Ba₂LuVO₆ [Fm-3m] by PBEsol (remark: doubtful: two programs disagree under PBEsol) => hole conductivity effective mass (directional harmonic mean) 2.757 m₀
Mg₂TiGeO₆ [C2/m] by r2SCAN => hole conductivity effective mass (directional harmonic mean) 1.013 m₀
NaCP [Cc] by PBEsol (remark: doubtful) => hole conductivity effective mass (directional harmonic mean) 1.814 m₀
NaLuPoTe [R-3m], superlattice with 2/2 periodicity by PBEsol => hole conductivity effective mass (directional harmonic mean) 0.227 m₀, modulus of rigidity (Hill average) 19.31 GPa, E_Hill 48.05 GPa, elastic tensor component C11 66.78 GPa, elastic tensor component C12 17.74 GPa, elastic tensor component C13 18.53 GPa
KLiCdSe₂ [P3m1] by r2SCAN => hole conductivity effective mass (directional harmonic mean) 0.598 m₀
MgHg₅S₅Se [Cm] by MVS => hole conductivity effective mass (directional harmonic mean) 0.312 m₀
AgSn₂Br₅ [C2/c] by r2SCAN => hole conductivity effective mass (directional harmonic mean) 1.309 m₀
LiAuF₄ [I4/mcm] by optB88-vdW (remark: doubtful) => hole conductivity effective mass (directional harmonic mean) 2.037 m₀
K₂O [P4₂/mnm] by N12 (remark: doubtful) => hole conductivity effective mass (directional harmonic mean) 4.152 m₀
LaNbS4 [P2/c] by TASK (remark: doubtful) => hole conductivity effective mass (directional harmonic mean) 0.697 m₀
La2OTeS [Ima2] by PBEsol => hole conductivity effective mass (directional harmonic mean) 0.600 m₀, modulus of rigidity (Hill average) 20.49 GPa, E_Hill 56.06 GPa, max. Γ phonon freq. (computed cell) 442.5 1/cm, excess enthalpy over a mechanical mixture of Ibam La₂OS₂ and Ibam La₂OTe₂ 59.43 meV/atom, VRH Poisson's ratio 0.368
KBi₂NbO₆ [C2/m] by r2SCAN (remark: doubtful) => hole conductivity effective mass (directional harmonic mean) 2.187 m₀
Lu4SiGe3O14 [R-3m] by LDA => hole conductivity effective mass (directional harmonic mean) 1.494 m₀
Al2SiSe [I-42d] by r2SCAN+D3(BJ) => hole conductivity effective mass (directional harmonic mean) 0.562 m₀
KNa₂Au₃Sb₂ [R-3m] by N12-SX (remark: doubtful: the gap is so narrow that the bands may be inverted) => hole conductivity effective mass (directional harmonic mean) 0.141 m₀
NaIn₂GaF₆ [Fm-3m] by r2SCAN => hole conductivity effective mass (directional harmonic mean) 1.877 m₀
RbAgSc₂S₄ [P-6m2] by WC (remark: doubtful) => hole conductivity effective mass (directional harmonic mean) 0.597 m₀
ordered K₀.₅Na₁.₅Te [P-4m2] by AM05 (remark: doubtful) => hole conductivity effective mass (directional harmonic mean) 0.919 m₀
PbGeSnSSe₂ [Amm2] by HLE17 => hole conductivity effective mass (directional harmonic mean) 0.200 m₀
Au₂CdSiS₄ [I-42m] by LDA => hole conductivity effective mass (directional harmonic mean) 0.183 m₀, max. Γ phonon freq. (computed cell) 487.7 1/cm
Pb₃HgSe₃Te [R3m] by optB88-vdW => hole conductivity effective mass (directional harmonic mean) 0.788 m₀
Sc₂PbZrO₆ [R3] by PBEsol => hole conductivity effective mass (directional harmonic mean) 8.179 m₀, modulus of rigidity (Hill average) 62.09 GPa, E_Hill 163.8 GPa, elastic tensor component C11 269.7 GPa, elastic tensor component C12 139.8 GPa
ordered HfSe₁.₇₅S₀.₂₅ [Cm] by rVV10 => hole conductivity effective mass (directional harmonic mean) 0.271 m₀
ordered Sr₀.₂Ca₀.₈O [C2/m] by PBEsol => hole conductivity effective mass (directional harmonic mean) 0.825 m₀, modulus of rigidity (Hill average) 73.68 GPa, E_Hill 180.4 GPa, VRH Poisson's ratio 0.224, polycrystalline longitudinal sound velocity 7.354 km/s